Simulation summary

Formula  Symmetry  Functional  Formation energy [eV/atom]
KAm(SO4)2  No. 2  r²SCAN  -2.13
YZrAs2  P4/mmm  r²SCAN  -1.50
ZrIrSi  No. 189  r²SCAN  -1.16
cesium hexafluoroniobate(V)  No. 148  r²SCAN  -3.43